Q: What does LDA give for La₂NiGe₃ (lanthanum nickel germanide) (space group Pmm2)?
A: The average DOS within approximately ±0.2 eV of the Fermi level is 0.441 states/eV per atom.

Q: What does HISS give for Pt2AuHg3 (space group P4/mmm) (at 3 GPa)?
A: The average DOS within approximately ±0.2 eV of the Fermi level is 0.221 states/eV per atom.